{"formula": "Sr4CaZn", "sg": "P4/mmm", "xc": "AM05", "atomic volume [Å³/atom]": 38.7}
{"formula": "Br2FLa", "sg": "R3m, no. 160", "case": "fixed LaFI2 cell", "xc": "r2SCAN", "m_h* (harmonic average over directions) [m_e]": 2.423}
{"formula": "As4Co4SeTe3", "sg": "R3, no. 146", "case": "fixed Ir4As4Te3Se cell", "xc": "PBEsol", "remark": "doubtful: the gap is so narrow that the bands may be inverted", "electron band mass [m_e]": 0.59}
{"formula": "NiPbH6", "sg": "R-3m", "xc": "HSE06", "calculated min. direct gap [eV]": 3.215}
{"formula": "Pt3Sb4Sr2Zr", "sg": "P-4m2, no. 115", "xc": "TM", "average DOS within approximately ±0.2 eV of the Fermi level [states/eV per atom]": 0.447}
{"formula": "Bi5InTa3", "sg": "P6/mmm, no. 191", "case": "under biaxial strain of -3% in the (10-10) plane, other dimensions fixed", "xc": "r2SCAN", "average DOS within approximately ±0.2 eV of the Fermi level [states/eV per atom]": 0.487, "strain-induced change in total energy [meV per atom]": 19.10, "mean in-plane stress σ_∥ (positive = tensile) [GPa]": -3.844}
{"formula": "C14 Co3Mo2Si", "case": "fixed Mn2Co3Si cell", "xc": "WC", "average DOS within approximately ±0.4 eV of the Fermi level [states/eV per atom]": 1.275}
{"formula": "In2Se4Zn", "sg": "R3m, no. 160", "case": "(0001) in-plane biaxial strain of +2%", "xc": "HSE06+D3", "calculated band gap [eV]": 0.77, "expt.": "unstrained In2Se4Zn (phase not stated): band gap 1.82 eV (one of three discrepant reported values)"}
{"formula": "Ag5Sr", "sg": "F-43m, no. 216", "xc": "HSE06", "ΔE_f [eV atom⁻¹]": -0.15}
{"formula": "CoCuLa2Mg", "sg": "P4/mmm, no. 123", "xc": "MACE-MPA-0 (machine-learned potential)", "G_H [GPa]": 14.06, "Young's modulus (Voigt–Reuss–Hill average) [GPa]": 37.60, "C11 [GPa]": 60.41, "C12 [GPa]": 32.95, "C13 [GPa]": 19.27, "C33 [GPa]": 83.00}
{"formula": "Bi4Se4Sn", "sg": "C2/m, no. 12", "xc": "MS-B86bl", "remark": "doubtful: it includes the strain energy of another functional's geometry", "ΔE_f [eV atom⁻¹]": -0.17}
{"formula": "PbSe2Zn", "sg": "R-3m, no. 166", "case": "under 1.5 GPa", "xc": "PET-OMat-S (machine-learned potential)", "atomic volume [Å³/atom]": 23.7}
{"formula": "Cd3Se2Te2Zn", "sg": "Cm, no. 8", "case": "ordered P1 structure with 50% unlike-atom pairs", "xc": "Stillinger-Weber (force field)", "G_H [GPa]": 25.45, "Young's modulus (Voigt–Reuss–Hill average) [GPa]": 65.63, "highest Gamma-point phonon wavenumber of the calculated cell [1/cm]": 291.0, "energy relative to the ordered C2 structure [meV per atom]": 3.430, "Poisson's ratio ν_H in the Hill approximation": 0.289, "isotropic aggregate V_P [km/s]": 3.855}
{"formula": "Pt3Al", "sg": "Pm-3m", "case": "+1% biaxial strain in the (111) plane", "xc": "r2SCAN", "average DOS within approximately ±0.2 eV of the Fermi level [states/eV per atom]": 0.661, "avg. Fermi velocity v_F [10⁵ m/s]": 3.971, "strain-induced change in total energy [meV per atom]": 3.969, "mean in-plane stress σ_∥ (positive = tensile) [GPa]": 4.083}
{"formula": "AuCuIn3", "sg": "P2/m, no. 10", "xc": "r2SCAN", "atomic volume [Å³/atom]": 21.4}
{"formula": "ferroelectric LiO3Ta", "case": "+2.25% shear deformation between [0001] and [11-20]", "xc": "SOGGA", "calculated min. direct gap [eV]": 3.764, "expt.": "unstrained LiO3Ta (R3c): smallest direct gap 4.9 eV (298 K)"}
{"formula": "Si5Sn", "sg": "R32, no. 155", "xc": "PET-OMat-S (machine-learned potential)", "remark": "without LO-TO splitting", "highest optical phonon frequency at Γ [1/cm]": 476}
{"formula": "Co5Si3", "sg": "Cmmm, no. 65", "xc": "r2SCAN", "average DOS within approximately ±0.2 eV of the Fermi level [states/eV per atom]": 0.443, "spin polarisation in the vicinity of the Fermi level [%]": 0.54, "highest spin magnetic moment among all atomic sites [μ_B]": 0.975}
{"formula": "C18H10Cl2O2S2", "sg": "P-1, no. 2", "case": "+1.5% strain along the [100] axis, no transverse cell relaxation", "xc": "r2SCAN", "m_h* (harmonic average over directions) [m_e]": 6.181}
{"formula": "C14H8Fe2N6O4S4", "sg": "P-1, no. 2", "case": "under 2 GPa", "xc": "LDA+U", "magnetic moment per atom [μB per atom]": 0.05}
{"formula": "IrPt2PdSi4", "sg": "Pm", "case": "+1% biaxial strain in the (010) plane", "xc": "WC", "calculated band gap [eV]": 0.00}
{"formula": "Hf2Cr", "sg": "C2/m", "xc": "HSE06", "average DOS within approximately ±0.2 eV of the Fermi level [states/eV per atom]": 0.503}
{"formula": "NiPt2Si3Zr3", "sg": "Imm2, no. 44", "xc": "PBEsol", "electron band mass [m_e]": 0.95}
{"formula": "C5Ge2Si7", "sg": "R3m, no. 160", "case": "under 2 GPa", "xc": "r2SCAN+rVV10", "ΔV/V_0 [%]": -2.577}
{"formula": "Si4TaTi", "sg": "P2/c, no. 13", "case": "(100) in-plane biaxial strain of +1.5%", "xc": "HSE06", "atomic volume [Å³/atom]": 14.5}
{"formula": "PuS", "sg": "Pm-3m", "xc": "SevenNet-l3i5 (machine-learned potential)", "G_H [GPa]": 24.90, "Young's modulus (Voigt–Reuss–Hill average) [GPa]": 63.36, "C11 [GPa]": 125.9, "C12 [GPa]": 6.65, "C44 [GPa]": 12.58, "Poisson's ratio ν_H in the Hill approximation": 0.273}
{"formula": "Pb2SeTe", "sg": "Fd-3m, no. 227", "xc": "MACE-MPA-0 (machine-learned potential)", "ΔE_f [eV atom⁻¹]": -0.50}
{"formula": "Co4FePt8", "sg": "C2/m, no. 12", "case": "under 8 GPa", "xc": "HSE06", "calculated band gap [eV]": 0.00}
{"formula": "Nb2Ti3Cu4", "sg": "P-3m1", "xc": "HSE06", "atomic volume [Å³/atom]": 15.1}
{"formula": "MgMnRu4Ga2", "sg": "P4/mmm", "case": "P4/mmm order with 100% unlike pairs", "xc": "r2SCAN", "magnetic moment per atom [μB per atom]": 0.16}
{"formula": "AgCaSb", "sg": "P-6m2, no. 187", "xc": "r2SCAN", "average DOS within approximately ±0.2 eV of the Fermi level [states/eV per atom]": 0.143}
{"formula": "Cu2ScZn", "sg": "Fm-3m, no. 225", "xc": "r2SCAN", "atomic volume [Å³/atom]": 14.5}